Computed values

Within harmonic transition-state theory on rev-vdW-DF2, the reaction Zr(CH3)2Cp2* + H* → Zr(CH3)Cp2* + CH4* on Al-terminated D023-ZrAl3(110) (remark: this method missed its lab check on barriers; the barrier may be far too high, as the path may not begin at the reactant's lowest pose) is found to have a log₁₀(k_1/s⁻¹), forward step, per site with θ = 1 for each adsorbed reactant, T = 200 °C of 4.0, a log₁₀(k_1/s⁻¹), forward step, per site with θ = 1 for each adsorbed reactant, T = 300 °C of 5.5, a log₁₀(k_1/s⁻¹), forward step, per site with θ = 1 for each adsorbed reactant, T = 400 °C of 6.5 and a 300 °C reverse rate constant per site at unit coverages, log10(k/s⁻¹) of -4.4. loss of a C atom from CH₃C* to the Al/Co-terminated CoAl(110) surface, leaving CH₃* + C* was studied in harmonic transition-state theory on rev-vdW-DF2 (remark: this method missed its lab check on barriers), where its 300 °C reverse rate constant per site at unit coverages, log10(k/s⁻¹) equals 3.1. *CHNH → *CNH + *H on the Si/Ti-terminated Ti₅Si₃(0001) facet was studied in optB88-vdW//rev-vdW-DF2 (remark: not checked against measurements; the program warned about an electronic state; an adsorbed atom has sunk below the surface), where its ΔE of reaction with adsorbates at infinite separation equals -0.82 eV. Within HSE06, the Cd_{Sn} defect in rutile SnO₂ (charge 0, spin 1, about D2h symmetry, nucleus: Sn with 6 O at 2.06 Å, 3.72 Å from the atom with the most spin, mean of 4 alike) (remark: the isotropic part lacks core polarization) is found to have a smallest-magnitude principal value of the ¹¹⁹Sn hyperfine tensor of 8.79 MHz, an intermediate-magnitude principal value of the ¹¹⁹Sn hyperfine tensor of 9.48 MHz and a tin-119 hyperfine tensor eigenvalue with the largest absolute value of 9.59 MHz.